Calculated properties

Crystal & Space group & Case & Theory & Result \\
\hline
Cd4SeTe3 & P3m1 & - & DFT-PBE & lattice constant a 4.612 Å; lattice constant c 15.09 Å \\
monoclinic Co1 Re1 Si2 & P2_1 & - & MACE-MPA-0 (machine-learned potential) & energy of formation -0.40 eV/atom \\
monoclinic As2 Ga1 In4 P3 & Cm & neutral antisite P on the As sublattice (next to 4 In), supercell size: 30 atoms, reference: pure elements & DFT-PBEsol & defect formation energy -0.08 eV \\
triclinic S4 Se2 Zr3 & P-1 & nanosheet, 2-layer & DFT (LDA) & ionization energy 6.29 eV \\
Bi4PO4Cl & C2/m & - & DFT-PBEsol & shortest distance between two atoms 2.200 Å \\
hexagonal Ga2 N3 Sc1 & P6_3mc & - & DFT (LDA) & computed widest gap near the Fermi level 2.024 eV; computed gap between filled and empty levels 2.024 eV \\
I1 In1 & - & nanosheet & DFT (LDA) & computed band gap 1.89 eV \\
hexagonal Ge1 Pd6 Si2 & P-62m & - & PET-OMat-S (machine-learned potential) & lowest optical phonon at the zone centre (negative if imaginary) 25.89 cm⁻¹ \\